Computed values

compound & space group & case & method & remark & result \\
\hline
Ti4CoHg3 & P4/mmm & same cell size and shape as Ti4CoZn3 & HSE12 & - & theoretical band gap 0.00 eV \\
V5Ru2Fe & I4/mmm & uniaxially strained by -2% along [001] & DFT-r2SCAN & - & volume 12.7 Å³ per atom \\
ZrW4Se10 & P-3m1 & same cell size and shape as ZrTi4Se10 & r2SCAN+rVV10 & - & density of states within about 0.4 eV of the Fermi level 0.434 states/eV per atom \\
ordered MgS0.125Se0.875 & P3m1 & - & SevenNet-0 (machine-learned potential) & - & elastic constant C44 16.02 GPa; Poisson's ratio (Hill average) 0.330; longitudinal speed of sound in a polycrystal 4.812 km/s; transverse speed of sound in a polycrystal 2.422 km/s; elastic Debye temperature 271.1 K \\
OsSbP & Pmn21 & - & DFT (LDA) & doubtful: it includes the strain energy of another functional's geometry & energy of formation -0.26 eV per atom \\
Mg4Ta2Pd3Pt3 & P4/mmm & - & PET-OMat-S (machine-learned potential) & - & volume 16.2 Å³ per atom \\
Sn2Cd3Te5 & R-3m & same cell size and shape as Sn2Ge3Te5 & DFT-r2SCAN & - & mean distance to the nearest neighbour 3.049 Å; mean distance from the Cd site to its 6 nearest neighbours 3.031 Å \\
Zr2Ta2CN3 & Imm2 & - & DFT-PBEsol & - & energy of formation -1.05 eV per atom \\
SnTeS4 & P2/m & - & PET-OMAD-S+D3(BJ) (machine-learned potential) & - & bulk modulus 39 GPa \\
Rb2AgAuH6 & I4/mmm & - & DFT-PBEsol & - & bulk modulus 18 GPa \\
Al2SSe2 & I41md & - & SevenNet-0 (machine-learned potential) & - & bulk modulus 25 GPa \\
NaAu3HfTe4 & P-43m & (001) biaxial strain, ε∥ = +3.6%, ε⊥ = 0 & TPSS & - & mean electron mass 0.13 electron masses \\